{"compound": "near-interface oxygen vacancy in a-La2O3/a-SiO2", "system": "interface 2, depth 1.5 Å into a-SiO2, CN(La) = 1, CN(Si) = 2", "method": "HISS", "remark": "one site in one model; shallow levels aren't counted; includes a wider rearrangement of the stack", "stable charge with the Fermi level at the VBM of amorphous La2O3 [e]": 2, "stable charge with the Fermi level at the CBM of amorphous La2O3 [e]": 0.00}